{"formula": "adsorbed CF on Rh(211)", "xc": "r2SCAN+rVV10//rev-vdW-DF2", "remark": "the same calculation in rev-vdW-DF2 missed its lab check; the slab's lower magnetic state isn't used", "formation energy (against CH4(g), HF(g) and H2(g)) [eV]": 1.17}
{"formula": "CHF3 adsorbed on bare Si(100), with buckled dimers (p(2×2))", "case": "coverage 0.85 per nm², intact", "xc": "r2SCAN+rVV10", "remark": "this method missed its lab check", "adsorption energy (negative if bound) [eV]": -0.27}
{"formula": "amorphous HfO2 with 6.7 OH per nm²", "case": "tetrakis(dimethylamido)hafnium adsorbed on a full inhibitor layer of 1,2,4-triazole (bound by triazole + OH* → C2H2N3* + H2O; 4.2 per nm²), 1.19 nm² cell, gas at 10 Pa", "xc": "transition-state theory on rev-vdW-DF2//r2SCAN+rVV10", "remark": "not checked against measurements; one patch of a glass that a learned potential made; with estimated vibrations", "log10 of the equilibrium fractional coverage by the intact molecule, ignoring reactions (250 °C)": -7.5}
{"formula": "freestanding Hf₀.₅Zr₀.₅O₂ membrane with (110) faces and 6 cation layers, derived from the tetragonal P42/nmc polymorph", "case": "Miller indices referred to a 3.6 × 3.6 × 5.2 Å cell, alternating Hf and Zr planes, 3 H₂O adsorbed per 26 Å² cell on each surface", "xc": "r2SCAN+rVV10", "remark": "not checked against measurements", "energy relative to the bulk monoclinic (P21/c) phase and free H2O at 0 K [meV per cation]": -76.5, "energy of the crystal that it was cut from relative to the bulk monoclinic (P21/c) phase [meV per cation]": 94.9}